Simulation summary

formula  case  method  remark  base-10 logarithm of the forward rate per unoccupied site in s⁻¹, from the gas at 1 Torr, 25 °C  base-10 logarithm of the forward rate per unoccupied site in s⁻¹, from the gas at 1 Torr, 250 °C  base-10 logarithm of the forward rate per unoccupied site in s⁻¹, from the gas at 1 Torr, 600 °C
amorphous SiO2 with 4.1 F per nm²  etch step (*O)3SiF + H(g) → (*O)2SiHF + *O• (H• breaking the Si-O back bond, from the Si side), at a site where one Si atom starts bonded to F at 1.56, O at 1.61, O at 1.62, O at 1.63 Å, 1.45 nm² cell  transition-state theory on HSE06-D3(BJ)//r2SCAN+rVV10  this method missed its lab check on barriers; one patch of a glass that a learned potential made; one site of one small amorphous model; semilocal DFT tends to lower or remove radicals' barriers; the surface is metastable, as it has a lower form  -40.0  -20.6  -10.3